Computed values

When amorphous Fe68Y20B12 is calculated with DFT-r2SCAN (remark: a learned potential made the glass), the density is 6.324 g/cm³, the mean coordination is 11.7, the mean bond length is 2.708 Å and the formation energy is 0.0779 eV/atom.
We ran DFT-r2SCAN on amorphous Cu3N (remark: a learned potential made the glass) and found that its density is 6.504 g/cm³, its mean coordination is 8.85, its mean bond length is 2.410 Å and its formation energy is 0.337 eV/atom.
When amorphous Al59Mg34Ta7 oxide is calculated with r2SCAN+rVV10 (remark: a learned potential made the glass), the density is 3.653 g/cm³, the Young's modulus is 140 GPa, the mean coordination of the cations is 4.69, the mean bond length is 1.897 Å and the formation energy is -3.13 eV/atom.
We ran r2SCAN+rVV10 on amorphous GaInTe (atomic ratio Ga:In:Te = 22:5:73) (remark: a learned potential made the glass) and found that its density is 5.515 g/cm³, its Young's modulus is 24.2 GPa, its mean coordination is 2.90, its mean bond length is 2.732 Å and its formation energy is -0.174 eV/atom.
We ran r2SCAN+rVV10 on amorphous GeTeSe (atomic ratio Ge:Te:Se = 50:15:35) (remark: a learned potential made the glass) and found that its density is 5.024 g/cm³, its Young's modulus is 30.4 GPa, its mean coordination is 3.02, its mean bond length is 2.541 Å and its formation energy is -0.0619 eV/atom.
When amorphous GeAsTe (atomic ratio Ge:As:Te = 22:31:47) is calculated with r2SCAN+rVV10 (remark: a learned potential made the glass), the density is 5.269 g/cm³, the Young's modulus is 23.5 GPa, the mean coordination is 2.77, the mean bond length is 2.604 Å and the formation energy is 0.0752 eV/atom.
We ran DFT-r2SCAN on amorphous FeCoB (atomic ratio Fe:Co:B = 52:13:35) (remark: a learned potential made the glass) and found that its density is 7.178 g/cm³, its mean coordination is 11.8, its mean bond length is 2.372 Å and its formation energy is -0.0413 eV/atom.
We ran r2SCAN+rVV10 on amorphous Zn58Sn42 oxide (remark: a learned potential made the glass) and found that its density is 6.216 g/cm³, its Young's modulus is 119 GPa, its mean coordination of the cations is 5.00, its mean bond length is 2.035 Å and its formation energy is -1.68 eV/atom.
When amorphous W78Si22 is calculated with DFT-r2SCAN (remark: a learned potential made the glass), the density is 16.00 g/cm³, the mean coordination is 12.5, the mean bond length is 2.817 Å and the formation energy is 0.213 eV/atom.
We ran a learned potential on amorphous Si72Ta17Y11 oxynitride with 30% N and found that its density is 3.866 g/cm³, its number density is 73.19 atoms/nm³ and its mean coordination of the cations is 4.445.
When amorphous Ta19.8Zr10.2O70 is calculated with r2SCAN+rVV10 (remark: a learned potential made the glass), the density is 7.170 g/cm³, the Young's modulus is 111 GPa, the mean coordination of the cations is 5.98, the mean bond length is 2.027 Å and the formation energy is -3.22 eV/atom.
When amorphous Si53Ca47 oxynitride with 37% N is calculated with r2SCAN+rVV10 (remark: a learned potential made the glass), the density is 2.952 g/cm³, the Young's modulus is 110 GPa, the mean coordination of the cations is 4.97, the mean bond length is 2.114 Å and the formation energy is -2.49 eV/atom.
When amorphous SiTe4 is calculated with r2SCAN+rVV10 (remark: a learned potential made the glass), the density is 4.913 g/cm³, the Young's modulus is 17.7 GPa, the mean coordination is 2.50, the mean bond length is 2.640 Å and the formation energy is 0.0547 eV/atom.
We ran a learned potential on amorphous GeAsTe (atomic ratio Ge:As:Te = 34:26:40) and found that its density is 5.149 g/cm³, its number density is 32.57 atoms/nm³ and its mean coordination is 3.019.
When amorphous AsTeSe (atomic ratio As:Te:Se = 37:24:39) is calculated with r2SCAN+rVV10 (remark: a learned potential made the glass), the density is 4.857 g/cm³, the Young's modulus is 17.5 GPa, the mean coordination is 2.40, the mean bond length is 2.519 Å and the formation energy is 0.0198 eV/atom.
We ran r2SCAN+rVV10 on amorphous Si29.6Zn5.6O64.8 (remark: a learned potential made the glass) and found that its density is 2.566 g/cm³, its Young's modulus is 68.5 GPa, its mean coordination of the cations is 3.95, its mean bond length is 1.669 Å and its formation energy is -2.79 eV/atom.
We ran r2SCAN+rVV10 on amorphous Si24As23Ge18Se35 (remark: a learned potential made the glass) and found that its density is 4.089 g/cm³, its Young's modulus is 33.5 GPa, its mean coordination is 3.05, its mean bond length is 2.396 Å and its formation energy is -0.128 eV/atom.
We ran r2SCAN+rVV10 on amorphous Sn23.3Ga5.7In4.7Zn2.1O64.2 (remark: a learned potential made the glass) and found that its density is 6.339 g/cm³, its Young's modulus is 120 GPa, its mean coordination of the cations is 5.62, its mean bond length is 2.056 Å and its formation energy is -1.78 eV/atom.
We ran r2SCAN+rVV10 on amorphous Hf71Al21Ti8 oxide (remark: a learned potential made the glass) and found that its density is 7.936 g/cm³, its Young's modulus is 142 GPa, its mean coordination of the cations is 5.89, its mean bond length is 2.037 Å and its formation energy is -3.59 eV/atom.
We ran r2SCAN+rVV10 on amorphous Hf84Mg16 oxynitride with 49% N (remark: a learned potential made the glass) and found that its density is 9.329 g/cm³, its Young's modulus is 166 GPa, its mean coordination of the cations is 5.68, its mean bond length is 2.126 Å and its formation energy is -2.61 eV/atom.
We ran r2SCAN+rVV10 on amorphous Ge29.7Ti3.7O66.7 (remark: a learned potential made the glass) and found that its density is 3.606 g/cm³, its Young's modulus is 45.7 GPa, its mean coordination of the cations is 4.11, its mean bond length is 1.761 Å and its formation energy is -1.87 eV/atom.
When amorphous Si62B22Zr16 oxide is calculated with r2SCAN+rVV10 (remark: a learned potential made the glass), the density is 2.616 g/cm³, the Young's modulus is 60.5 GPa, the mean coordination of the cations is 4.01, the mean bond length is 1.666 Å and the formation energy is -2.97 eV/atom.
We ran r2SCAN+rVV10 on amorphous Al26.7Y8.6Si3.9O60.8 (remark: a learned potential made the glass) and found that its density is 3.531 g/cm³, its Young's modulus is 123 GPa, its mean coordination of the cations is 4.81, its mean bond length is 1.942 Å and its formation energy is -3.34 eV/atom.
When amorphous Sn26.7Hf6.7O66.7 is calculated with r2SCAN+rVV10 (remark: a learned potential made the glass), the density is 7.120 g/cm³, the Young's modulus is 138 GPa, the mean coordination of the cations is 5.97, the mean bond length is 2.079 Å and the formation energy is -2.13 eV/atom.